| compound | space group | system | theory | remark | result | expt. |
|---|---|---|---|---|---|---|
| Ti<sub>3</sub>NbSi<sub>4</sub> | Pmmm, No. 47 | - | PET-MAD-S 1.6 (machine-learned potential) | - | compression modulus 136 GPa | - |
| ordered Ba<sub>0.5</sub>Ca<sub>0.5</sub>MnO<sub>3</sub> | P4/mmm, No. 123 | - | CHGNet 0.3.0 (machine-learned potential) | not the ground state | compression modulus 106 GPa | - |
| ordered Cd<sub>0.25</sub>Zn<sub>0.75</sub>Te | Amm2, No. 38 | +0.8% uniaxial deformation along [001] | DFT (PBE) | - | a 4.420 angstrom; unit-cell parameter b 8.853 angstrom; unit cell dimension c 12.67 angstrom; mass density 5.488 g cm⁻³; average nearest-neighbor distance ⟨d<sub>NN</sub>⟩ 2.695 angstrom; minimum first-shell coordination distance d<sub>min</sub> of Zn 2.660 angstrom | - |
| CuNi<sub>2</sub>Ru<sub>2</sub> | C2/m, No. 12 | (100)-plane biaxial strain: -2.4% | MACE-MPA-0 (machine-learned potential) | - | average volume per atom 12 Å^3/atom | - |
| ordered Sn<sub>0.2</sub>Ge<sub>0.4</sub>Si<sub>0.4</sub> | R3m, No. 160 | (0001)-plane biaxial strain: -1.2% | PET-OMAD-S (machine-learned potential) | - | average volume per atom 23 Å^3/atom | - |
| ZrSe<sub>2</sub> | Fm-3m, No. 225 | - | DFT (PBEsol) | - | mass density 5.993 g cm⁻³; average nearest-neighbor distance ⟨d<sub>NN</sub>⟩ 2.820 angstrom; a 6.512 angstrom; average nearest-neighbor distance at the 4-coordinate Se site 2.820 angstrom | ZrSe2 (hexagonal, P-3m1): density = 5.48 g/cm³ |
| MnCrB<sub>8</sub> | C2/m, No. 12 | -1.2% uniaxial deformation along [100] | MACE-MPA-0 (machine-learned potential) | - | strain energy E<sub>s</sub> 1.713 meV per atom; stress along the uniaxial loading direction (positive for tension) -6.093 GPa | - |
| ordered InP<sub>0.25</sub>As<sub>0.75</sub> | P-4m2, No. 115 | - | PBE+D3(BJ) | - | average volume per atom 28 Å^3/atom | - |